Calculated properties

With HSE06-D3(BJ)//r²SCAN+rVV10 with a CCSD(T) cluster correction, we obtain for the etch step (*O)3SiF + ClF3(g) → (*O)2SiF2 + *OClF2 (ClF3 breaking the Si-O back bond) on amorphous SiO2 with 4.1 × 10¹⁴ F atoms/cm² (reacting Si: initial d(Si-F) = 1.56 Å, d(Si-O) = 1.61, 1.62, 1.64 Å, 1.64 Å bond broken, 1.45 nm² supercell) (remark: r2SCAN+rVV10 missed its lab check on barriers; a lower path may exist; one patch of a glass that a learned potential made; one site of one small amorphous model; the surface is metastable, as it has a lower form) an activation barrier (from the adsorbed state) of 1.05 eV, a transition-state energy (relative to the separated reactants) of 0.67 eV, a reverse barrier of 1.90 eV and an overall barrier (largest rise from any state to a later one) of 1.05 eV.
With HSE06, we obtain for Zn on Cu's site next to interstitial H in Cu2O (space group Pn-3m) (in its lowest form at each charge) (remark: not checked against measurements) a relaxation volume (charge +1, Fermi level at the valence band top) of 5.2 Å³ and a relaxation volume (charge +1, Fermi level at the conduction band bottom) of 9.0 Å³.
Calculations on a C atom (bonded to H and 2 O) of intact adsorbed HCOOH on fluorinated wurtzite ZnO(10-10), with 11.9 F per nm² (coverage 0.75 per nm²) with r²SCAN on r²SCAN+rVV10 geometries (remark: the surface is metastable, as it has a lower form; at best metastable, as a reacted form is lower; less sure, as electrons probably drifted into a level that the hole pulls down) yield a Bader charge of C (with the core hole, counting its charge) of 0.49 e and an adsorbate's gain of Bader electrons with the core hole (which overstates the charge transfer) of 0.40.
With LAK on r²SCAN geometries, we obtain for a Ga atom (bonded to 5 O; to 4 O without the defect; 3.79 Å from the defect) at an O vacancy with one H 3.3 Å away (charge -1; as H on metal; the missing O was bonded to 1 In and 2 Ga; the metals nearest to the vacant site are In at 1.5 Å, Ga at 1.7 Å, Ga at 2.7 Å, Ga at 3.5 Å and In at 3.7 Å) in amorphous oxide of In and Ga in the atomic ratio 1:1 (remark: such values missed their lab check; a learned potential made the glass; metals trap two of the electrons, and in HSE06 such forms are almost never as stable as charge +1) a quadrupole coupling C_Q of ⁷¹Ga of -10.0 MHz.
With r2SCAN, we obtain for a substitutional K impurity at the Al site (KAl) in aluminum nitride (AlN) (overall spin moment 0 μB when the defect charge is +2, 1 μB when it is +1) (remark: the spin is unsure; may be a broken-symmetry spin state; such values missed their lab check) a relaxation energy (charge +2, from the geometry of charge +1) of 0.61 eV, a Huang Rhys factor (charge +2, from the geometry of charge +1) of 9.2, an effective phonon energy (charge +2, along the +2/+1 configuration coordinate) of 55 meV, a relaxation energy (charge +1, from the geometry of charge +2) of 0.47 eV, a Huang Rhys factor (charge +1, from the geometry of charge +2) of 6.9 and an effective phonon energy (charge +1, along the +2/+1 configuration coordinate) of 53 meV.
Calculations on interstitial H at the metastable form of the coincidence interface of IrAl(110) with O-terminated α-quartz SiO2(0001) (one impurity atom per 1.27 nm², near-coincidence match of 10:6 surface cells, in-plane rotation 0°, misfit accommodated by straining SiO2 1.4% and -0.6%) with r2SCAN (remark: this method missed its lab check; an idealized interface, with no sites tried inside the SiO2; the partner has distorted; the clean interface may be only metastable; the host has moments that may be an artifact; the fracture surfaces are metastable; the conductor would break within itself first; the bare oxygen-rich face may have a lower form) yield a Rice-Wang change in the work of separation per solute atom (negative if embrittling) (solute on the IrAl fracture surface) of -0.14 eV and a change in the work of separation per area (solute on the IrAl fracture surface) of -0.02 J/m².
With PBEsol, we obtain for Ag migration by the interstitial mechanism in wurtzite BeO (space group P63mc) (path: the lowest for long-range travel within one plane, charge 0) (remark: a rival form or path lies close; the supercell may bias an open shell's anisotropy; not checked against measurements) a slope of the migration barrier with tensile biaxial strain in the (001) plane of -111 meV/%, a slope of the migration barrier with tensile strain under uniaxial stress along [100] (minimum over orientations) of -96 meV/% and a slope of the migration barrier with tensile strain under uniaxial stress along [100] (maximum over orientations) of 17 meV/%.
Calculations on chd* → cyclo[CH2CHCHCHCHCH]* + H* on Mo(110) at a CH2CHCHCH2 precoverage of 1.8 nm⁻² (1.12 nm² cell, chd: 1,3-cyclohexadiene) with harmonic transition-state theory on rev-vdW-DF2 (remark: this method missed its lab check on clean surfaces' barriers; the layer has a lower arrangement that the search missed; may be too fast, as any rise to the separated fragments isn't counted) yield a log10 of the forward rate constant in s⁻¹ (200 °C) of 12.1, a log10 of the forward rate constant in s⁻¹ (300 °C) of 12.3 and a log10 of the forward rate constant in s⁻¹ (400 °C) of 12.4.